Calculated properties

Q: What does r²SCAN give for ScAuGa(11-20) (P63/mmc) (d_slab = 6.6 Å)?
A: The work function is 4.52 eV.

Task: estimate the optB86b-vdW result for L12 Ag3In(111) (d_slab = 4.8 Å) (remark: doubtful).
Answer: work function 4.45 eV

Task: estimate the GAM result for CeO(001) (Fm-3m) (d_slab = 12.3 Å).
Answer: work function 2.58 eV

Q: What does GGA-PBEsol give for the (10-10) surface of MnCoGe (P-62m) (15.8 Å film)?
A: The work function is 4.41 eV.

Task: estimate the r2SCAN+SOC result for CaPtSiGe2(100) (I4mm) (d_slab = 17.4 Å).
Answer: work function 4.16 eV

Q: What does BEEF-vdW give for the (100) surface of Ag2CuSnTe4 (I-42m) (12.2 Å film)?
A: The work function is 4.92 eV.

Task: estimate the r²SCAN result for a slab model of the (11-20) surface of WMoGe2 (thickness ≈ 10 Å).
Answer: work function 4.46 eV

Q: What does GGA-PBEsol give for La3MnGa3Ge2(10-10) (P-62m) (d_slab = 18.7 Å) (remark: not the ground state)?
A: The work function is 2.82 eV.

Task: estimate the r²SCAN result for Pb substituting for As in a sheet of AsP (1 in 16) (remark: doubtful: a missing or small moment may come from starting with too little spin, or none).
Answer: work function 5.64 eV

Q: What does r²SCAN give for Y2PtSi(001) (P21/m) (d_slab = 7.3 Å) (remark: doubtful)?
A: The work function is 2.50 eV.

Q: What does r2SCAN+SOC give for HfPtAl(10-10) (P-62m) (d_slab = 6.1 Å)?
A: The work function is 4.00 eV.

Task: estimate the r²SCAN result for the (110) surface of HfTiNbSn (P4mm) (9.9 Å film).
Answer: work function 4.40 eV

Task: estimate the HSE result for Y3NiAl3Ge2(10-10) (P-62m) (d_slab = 17.9 Å).
Answer: work function 3.01 eV

Q: What does HSE give for the (101) surface of MoPt (P4/mmm) (4.5 Å film)?
A: The work function is 5.10 eV.

Task: estimate the BEEF-vdW result for the Bi_{Te} defect (site 1 of 3) in a sheet of V2Te3 (doped with 16.7% bismuth) (remark: doubtful).
Answer: work function 4.67 eV

Task: estimate the r2SCAN+D3(BJ)-ATM result for a sheet of TaSn2S4Se2 (C2/m) (2 layers).
Answer: work function 5.44 eV